Simulation summary

Within r2SCAN meta-GGA, a free-standing 1.11 nm thick (001) film of NiSi [Pnma] (16 atomic layers, both faces Si-terminated and cut 0.59 Å above the next Ni layer, with 5.9 H atoms/nm² adsorbed in an ordered layer on the top face) is found to have a relaxed interlayer spacing (layers 1 and 2 from the top) of 0.694 Å, a relaxed interlayer spacing (layers 2 and 3 from the top) of 0.637 Å and a relaxed interlayer spacing (layers 3 and 4 from the top) of 0.423 Å.
An unsupported (010) film with a thickness of 2.48 nm, made of zirconium disilicide [Cmcm] (16 atomic layers, both faces Si-terminated and cut 2.14 Å above the next Zr layer) was studied in r2SCAN meta-GGA, where its relaxed interlayer spacing (layers 1 and 2 from the top) equals 2.237 Å, its relaxed interlayer spacing (layers 2 and 3 from the top) equals 0.663 Å and its relaxed interlayer spacing (layers 3 and 4 from the top) equals 1.582 Å.
An unsupported (111) film with a thickness of 0.68 nm, made of platinum [Fm-3m] (3 atomic layers, with 7.5 F atoms/nm² adsorbed in an ordered layer on the top face) was studied in DFT (PBEsol), where its relaxed interlayer spacing (layers 1 and 2 from the top) equals 2.276 Å and its relaxed interlayer spacing (layers 2 and 3 from the top) equals 2.299 Å.
Within r2SCAN meta-GGA, a free-standing 1.11 nm thick (10-11) film of Ti [P63/mmc] (10 atomic layers, both faces Ti-terminated and cut 0.37 Å above the next layer) (remark: magnetic here, unlike the bulk, perhaps spuriously) is found to have a relaxed interlayer spacing (layers 1 and 2 from the top) of 0.399 Å, a relaxed interlayer spacing (layers 2 and 3 from the top) of 1.725 Å and a relaxed interlayer spacing (layers 3 and 4 from the top) of 0.339 Å.
Within r2SCAN meta-GGA, an unsupported (110) film with a thickness of 1.86 nm, made of ruthenium monosilicide [Pm-3m] (9 atomic layers) is found to have a relaxed interlayer spacing (layers 1 and 2 from the top) of 2.049 Å, a relaxed interlayer spacing (layers 2 and 3 from the top) of 2.062 Å and a relaxed interlayer spacing (layers 3 and 4 from the top) of 2.056 Å.
Within r2SCAN meta-GGA, an unsupported (101) film with a thickness of 1.12 nm, made of copper dialuminide [I4/mcm] (18 atomic layers, both faces Al-terminated and cut 0.34 Å above the next Cu layer, with 4.3 Cl atoms/nm² adsorbed in an ordered layer on the top face) is found to have a relaxed interlayer spacing (layers 1 and 2 from the top) of 0.201 Å, a relaxed interlayer spacing (layers 2 and 3 from the top) of 0.511 Å and a relaxed interlayer spacing (layers 3 and 4 from the top) of 1.039 Å.
An unsupported (111) film with a thickness of 3.01 nm, made of titanium aluminide [P4/mmm] (indices of the four-atom cell, 13 atomic layers) was studied in r2SCAN meta-GGA (remark: magnetic here, unlike the bulk, perhaps spuriously), where its relaxed interlayer spacing (layers 1 and 2 from the top) equals 2.308 Å, its relaxed interlayer spacing (layers 2 and 3 from the top) equals 2.315 Å and its relaxed interlayer spacing (layers 3 and 4 from the top) equals 2.312 Å.
An unsupported (100) film with a thickness of 1.94 nm, made of iridium monosilicide [Pnma] (21 atomic layers, both faces Si-terminated and cut 1.00 Å above the next Ir layer) was studied in r2SCAN meta-GGA, where its relaxed interlayer spacing (layers 1 and 2 from the top) equals 0.846 Å, its relaxed interlayer spacing (layers 2 and 3 from the top) equals 0.971 Å and its relaxed interlayer spacing (layers 3 and 4 from the top) equals 0.778 Å.